{"formula": "(001) Au4La surface", "sg": "I4/mmm", "case": "4.8 Å thick film", "xc": "hybrid DFT (HSE06)", "remark": "doubtful: it includes the strain energy of another functional's geometry", "γ_surf [J/m2]": 0.83}
{"formula": "(010) MgSeTe3Zn3 surface", "sg": "Cm", "case": "10.7 Å thick film", "xc": "HISS", "remark": "doubtful: it includes the strain energy of another functional's geometry", "γ_surf [J/m2]": 0.27}
{"formula": "(100) Ag4Al3 surface", "sg": "Immm", "case": "4.6 Å thick film", "xc": "hybrid DFT (HSE06)", "remark": "doubtful: it includes the strain energy of another functional's geometry", "γ_surf [J/m2]": 1.04}
{"formula": "(100) Nb5Ta4 surface", "sg": "I4/mmm", "case": "9.8 Å thick film", "xc": "MACE-MPA-0 (machine-learned potential)", "γ_surf [J/m2]": 2.46}